First-principles data

formula, space group, case, method, average volume per atom [Å3/atom]
CaB4O7, Cmcm, +1.2% biaxial strain in the (001) plane, DFT (PBEsol), 8.4
Ru3Ni5, Cmmm, -, SevenNet-l3i5 (machine-learned potential), 12.0